DFT results

Crystal & System & Theory & Remark & E$_{B}$(Hf 4f7/2) − E$_{B}$(substrate Hf 4f7/2) [eV] \\
\hline
hydroxylated monoclinic HfO2(001), with 7.6 bridging OH per nm² & surface Hf atom (bonded to 6 O, and to Cl of the adsorbate; 1.1 Å below the adsorbate-free surface's top heavy atom; Hf-O 1.96 to 2.26 Å, Hf-adsorbate Cl 2.83 Å) beside intact adsorbed SiCl4, coverage 0.95 per nm² & HSE06 ΔSCF on r2SCAN+rVV10 geometries & its lab check passed, but had no case like this; less sure for a transition metal in a compound & 0.01 \\